Computed values

Within r2SCAN+rVV10, NiInCo₄ [P6̄m2] is found to have an average DOS within approximately ±0.2 eV of the Fermi level of 0.564 states/eV per atom, an electron spin polarization in an energy window around EF of -51.66 %, a GH of 82.61 GPa, a VRH-averaged elastic modulus E of 213.1 GPa, an elastic tensor component C11 of 279.0 GPa and an elastic tensor component C12 of 129.4 GPa.
NiFeAs [P6̄2m] was studied in TPSS (remark: not the ground state), where its average DOS within approximately ±0.2 eV of the Fermi level equals 0.851 states/eV per atom, its electron spin polarization in an energy window around EF equals -36.29 % and its highest spin magnetic moment among all atomic sites equals 2.097 Bohr magnetons.
Within GGA-PBEsol, PtEuAs₂ [Cmcm] is found to have an average DOS within approximately ±0.2 eV of the Fermi level of 0.940 states/eV per atom, an electron spin polarization in an energy window around EF of 66.81 % and a highest spin magnetic moment among all atomic sites of 6.514 Bohr magnetons.
Al₃Cu₃Zr₂Sc [Amm2] was studied in HISS+SOC, where its average DOS within approximately ±0.2 eV of the Fermi level equals 0.372 states/eV per atom.
ZrTiN₂ [P6̄m2] was studied in HSE, where its average DOS within approximately ±0.2 eV of the Fermi level equals 0.231 states/eV per atom and its average Fermi velocity equals 5.884 10⁵ m/s.
Within mBEEF, CuInSe2 [R-3m] is found to have an average DOS within approximately ±0.2 eV of the Fermi level of 0.456 states/eV per atom and an average Fermi velocity of 4.328 10⁵ m/s.
SnIn₂N [P6₃/mmc] was studied in revTPSS, where its average DOS within approximately ±0.2 eV of the Fermi level equals 0.445 states/eV per atom.
Ag3Cu3Sn2 [Pmmm] was studied in rev-vdW-DF2, where its average DOS within approximately ±0.2 eV of the Fermi level equals 0.288 states/eV per atom.
Within rev-vdW-DF2, V₃Te₂Se₄ [Cm] (under uniaxial strain of +2% in the [010] direction) is found to have an average DOS within approximately ±0.2 eV of the Fermi level of 0.544 states/eV per atom, a total energy per atom referenced to zero strain of 2.214 meV atom⁻¹ and a σ (uniaxial, tension positive) of 1.837 GPa.
Hg₃Pt₃La₂ [Amm2] was studied in DFT-LDA, where its average DOS within approximately ±0.2 eV of the Fermi level equals 0.521 states/eV per atom.
Within r²SCAN, HgZn₃MnZr [R3m] (under uniaxial strain of +1.6% in the [0001] direction) is found to have an average DOS within approximately ±0.2 eV of the Fermi level of 0.624 states/eV per atom, an electron spin polarization in an energy window around EF of -25.95 % and a highest spin magnetic moment among all atomic sites of 3.838 Bohr magnetons.
Within r²SCAN, Fe5Al3 [Im-3m] (+2% biaxial strain in the (001) plane, other dimensions held) is found to have an average DOS within approximately ±0.2 eV of the Fermi level of 0.668 states/eV per atom, an electron spin polarization in an energy window around EF of -49.63 % and a highest spin magnetic moment among all atomic sites of 2.839 Bohr magnetons.
Within AM05, Cd₃Fe₄Ge [P4/mmm] (in the unit cell of Fe₄Al₃Ge) is found to have an average DOS within approximately ±0.2 eV of the Fermi level of 0.868 states/eV per atom, an electron spin polarization in an energy window around EF of -52.60 % and a highest spin magnetic moment among all atomic sites of 1.766 Bohr magnetons.
Al₄CuIr₃La₂ [P4̄m2] was studied in HSE, where its average DOS within approximately ±0.2 eV of the Fermi level equals 0.572 states/eV per atom.
Within GGA-PBEsol, Mg2Sc2Nb [I4/mmm] is found to have an average DOS within approximately ±0.2 eV of the Fermi level of 0.972 states/eV per atom.
MoNb2C [Cmcm] (on the lattice of MoCr2C) was studied in WC, where its average DOS within approximately ±0.2 eV of the Fermi level equals 0.441 states/eV per atom.